{"formula": "amorphous InGaZnO4", "case": "O atom (neighbours Ga at 1.89 Å (which has 4 O), Zn at 1.95 Å (4 O), In at 2.30 Å (6 O), In at 2.50 Å (5 O); 3.98 Å from the defect) at an O vacancy (charge +2; the missing O was bonded to 3 In and 1 Zn; nearest metals In at 2.1 Å, Zn at 2.2 Å, In at 2.4 Å, In at 2.9 Å and Ga at 3.0 Å)", "xc": "r2SCAN with half a core hole", "remark": "such values missed their lab check; a learned potential made the glass", "O K-edge XANES onset shift (same atom, with defect minus without) [eV]": -0.74, "O K-edge XAS centroid shift vs. the same atom in the defect-free structure [eV]": -0.52}